Q: What does r2SCAN meta-GGA give for tetragonal lead dioxide [I4/m]?
A: The magnetic moment is 0.00 Bohr magnetons per atom.

Q: What does r2SCAN meta-GGA give for tetragonal As2O5Sc2Sr3Zn2 [I4/mmm]?
A: The magnetic moment is 0.00 Bohr magnetons per atom.

Q: What does r²SCANh give for cubic hafnium(IV) nitride?
A: The magnetic moment is 0.00 Bohr magnetons per atom.

Q: What does r²SCANh give for tetragonal Ag16Al7B8BiSe32 [P-4]?
A: The magnetic moment is 0.00 Bohr magnetons per atom.

Task: estimate the r²SCAN+D4 result for hexagonal AlTe2 [P6_3mc].
Answer: magnetic moment 0.00 Bohr magnetons per atom

Q: What does r²SCAN+rVV10 give for tetragonal HfMgSc2Te6 [I4_1/amd]?
A: The magnetic moment is 0.00 Bohr magnetons per atom.

Q: What does r2SCAN meta-GGA give for monoclinic FeHf29N40 [C2/m]?
A: The magnetic moment is 0.00 Bohr magnetons per atom.

Task: estimate the r²SCAN+rVV10 result for monoclinic Cu2SeSnTe3Zn [Cm].
Answer: magnetic moment 0.00 Bohr magnetons per atom

Task: estimate the r²SCAN+rVV10 result for orthorhombic F4SnSr [Pcca].
Answer: magnetic moment 0.00 Bohr magnetons per atom

Q: What does r2SCAN meta-GGA give for cubic AgO4Pt3 [Pm-3n]?
A: The magnetic moment is 0.00 Bohr magnetons per atom.

Q: What does r2SCAN meta-GGA give for orthorhombic CsS2Se3Ta3Te [Amm2]?
A: The magnetic moment is 0.00 Bohr magnetons per atom.

Task: estimate the r²SCAN+rVV10 result for hexagonal Bi3Lu3Zr2 [P6_3/mcm].
Answer: magnetic moment 0.00 Bohr magnetons per atom

Task: estimate the r2SCAN meta-GGA result for monoclinic Be3K4O5 [C2/c].
Answer: magnetic moment 0.00 Bohr magnetons per atom

Q: What does r²SCAN+rVV10 give for triclinic Pb3Te7W2 [P1]?
A: The magnetic moment is 0.00 Bohr magnetons per atom.

Task: estimate the r²SCAN+rVV10 result for Ba2Sr2Bi2I [R-3m] (remark: the magnetic order is undecided).
Answer: magnetic moment 0.07 Bohr magnetons per atom

Task: estimate the r2SCAN meta-GGA result for monoclinic Hf5N5Sc [C2/m].
Answer: magnetic moment 0.00 Bohr magnetons per atom

Task: estimate the r²SCAN+rVV10 result for rhombohedral FHMg9O11Zn2 [R-3m].
Answer: magnetic moment 0.00 Bohr magnetons per atom

Q: What does r2SCAN meta-GGA give for orthorhombic MoN8Ti7 [Amm2]?
A: The magnetic moment is 0.00 Bohr magnetons per atom.

Task: estimate the r2SCAN meta-GGA result for tetragonal Li3NaO2 [P4/nmm].
Answer: magnetic moment 0.00 Bohr magnetons per atom

Task: estimate the r²SCAN+rVV10 result for tetragonal GeMg19S14Se6 [I4/m].
Answer: magnetic moment 0.00 Bohr magnetons per atom

Q: What does r2SCAN meta-GGA give for ThHfTa2N6 [Pmc21]?
A: The magnetic moment is 0.00 Bohr magnetons per atom.

Task: estimate the r²SCAN+rVV10 result for orthorhombic I2Nb34Rb2Sb9Te4 [Imm2].
Answer: magnetic moment 0.00 Bohr magnetons per atom

Task: estimate the r2SCAN meta-GGA result for tetragonal NaTe2 [I4/mcm].
Answer: magnetic moment 0.00 Bohr magnetons per atom

Task: estimate the r2SCAN meta-GGA result for trigonal C6Ir2Ti7 [P-3m1].
Answer: magnetic moment 0.00 Bohr magnetons per atom

Q: What does rev-vdW-DF2 give for monoclinic Co2Ga4GeZn [Pm]?
A: The magnetic moment is 0.00 Bohr magnetons per atom.

Task: estimate the r²SCAN+rVV10 result for CaLaSbO [P4/nmm].
Answer: magnetic moment 0.00 Bohr magnetons per atom

Task: estimate the r2SCAN meta-GGA result for orthorhombic AsSbSi [Pbam].
Answer: magnetic moment 0.00 Bohr magnetons per atom

Q: What does r2SCAN meta-GGA give for Ir4SnSb3 [R3]?
A: The magnetic moment is 0.00 Bohr magnetons per atom.

Task: estimate the r²SCAN+rVV10 result for monoclinic FGeLiO2 [C2/m].
Answer: magnetic moment 0.00 Bohr magnetons per atom

Task: estimate the r2SCAN meta-GGA result for La47Ni15InN [Cm] (remark: the magnetic order is undecided).
Answer: magnetic moment 0.03 Bohr magnetons per atom